DFT results

formula, functional, remark, result
amorphous Si37Sr37Al26 oxide, r2SCAN+rVV10, a learned potential made the glass, mean Born effective charge of aluminum 2.60 e; mean Born effective charge of oxygen -1.78 e; mean Born effective charge of silicon 2.97 e; mean Born effective charge of strontium 2.41 e
amorphous Zr0.4La0.38Ba0.15Ge0.07O1.66, r2SCAN+rVV10, a learned potential made the glass, mean Born effective charge of barium 2.80 e; mean Born effective charge of germanium 3.33 e; mean Born effective charge of lanthanum 4.11 e; mean Born effective charge of oxygen -2.48 e; mean Born effective charge of zirconium 4.82 e
amorphous Zr50Bi30Pb20 oxide, r2SCAN+rVV10, a learned potential made the glass, mean Born effective charge of bismuth 3.93 e; mean Born effective charge of oxygen -2.61 e; mean Born effective charge of lead 2.96 e; mean Born effective charge of zirconium 5.04 e
amorphous La0.46Hf0.37Zr0.17O1.77, r2SCAN+rVV10, a learned potential made the glass, mean Born effective charge of hafnium 4.89 e; mean Born effective charge of lanthanum 4.21 e; mean Born effective charge of oxygen -2.59 e; mean Born effective charge of zirconium 4.93 e
amorphous S22Sb40Se38, r2SCAN+rVV10, a learned potential made the glass, mean Born effective charge of sulfur -2.27 e; mean Born effective charge of antimony 3.27 e; mean Born effective charge of selenium -2.10 e
amorphous Zr0.43Ti0.38Nb0.19O2.095, r2SCAN+rVV10, a learned potential made the glass, mean Born effective charge of niobium 6.05 e; mean Born effective charge of oxygen -2.61 e; mean Born effective charge of titanium 5.06 e; mean Born effective charge of zirconium 5.52 e
amorphous Ti0.42Al0.29Hf0.29O1.855, r2SCAN+rVV10, a learned potential made the glass, mean Born effective charge of aluminum 3.18 e; mean Born effective charge of hafnium 5.08 e; mean Born effective charge of oxygen -2.37 e; mean Born effective charge of titanium 4.73 e
amorphous As18Ge36Te46, r2SCAN+rVV10, a learned potential made the glass, mean Born effective charge of arsenic -0.03 e; mean Born effective charge of germanium 1.93 e; mean Born effective charge of tellurium -1.51 e
amorphous Si0.54N0.46 (density 2.952 g/cm³), r2SCAN+rVV10, a learned potential made the glass, mean Born effective charge of nitrogen -2.90 e; mean Born effective charge of silicon 2.47 e
amorphous Si70B30 oxynitride with 31% N, r2SCAN+rVV10, a learned potential made the glass, mean Born effective charge of boron 2.07 e; mean Born effective charge of nitrogen -2.00 e; mean Born effective charge of oxygen -1.70 e; mean Born effective charge of silicon 3.21 e
amorphous Zn41In28Sn24W7 oxide, r2SCAN+rVV10, a learned potential made the glass, mean Born effective charge of indium 3.30 e; mean Born effective charge of oxygen -2.07 e; mean Born effective charge of tin 3.98 e; mean Born effective charge of tungsten 5.41 e; mean Born effective charge of zinc 2.18 e
amorphous Si0.59Al0.41OxNy (N/(N+O) = 0.49), r2SCAN+rVV10, a learned potential made the glass, mean Born effective charge of aluminum 2.78 e; mean Born effective charge of nitrogen -2.25 e; mean Born effective charge of oxygen -1.93 e; mean Born effective charge of silicon 3.18 e